First-principles data

compound & symmetry & system & functional & remark & highest zone-center phonon frequency [cm-1] \\
\hline
aluminum orthoniobate & F-43m & - & r²SCAN+D3(BJ)-ATM & without LO-TO splitting & 1047 \\
V₂Cu₂C & R-3m & - & HSE06 & without LO-TO splitting & 733 \\
Al₂BNP₂ & Cm & on the lattice of Ga2BNP2 & PBEsol & without LO-TO splitting & 856 \\
1T-hafnium(IV) selenide & - & -2.4% uniaxial strain along [11-20], other dimensions held & rev-vdW-DF2 & without LO-TO splitting & 220 \\
YZnGa & P6₃mc & at 4 GPa & PET-OMat-S (machine-learned potential) & without LO-TO splitting & 225 \\
ZrTiNSe & P-6m2 & - & PBEsol & without LO-TO splitting & 539 \\
CuBiOTe & P4/nmm & -0.75% uniaxial strain along [100] & PBEsol & without LO-TO splitting & 383 \\
SrCuGe & P6₃/mmc & +1.6% biaxial strain in the (11-20) plane, other dimensions held & PET-MAD-S 1.6 (machine-learned potential) & without LO-TO splitting & 198 \\
CaTi2Ir2 & I4/mmm & - & SevenNet-l3i5 (machine-learned potential) & without LO-TO splitting & 256 \\
TiRhCo4 & F-43m & - & r2SCAN & doubtful; without LO-TO splitting & 358 \\
ordered W₀.₆Mo₀.₄C & P-6m2 & - & HSE06 & without LO-TO splitting & 767 \\
Ga₄Al₂N₄SbP & Cm & +1.5% biaxial strain in the (100) plane & r2SCAN & without LO-TO splitting & 631 \\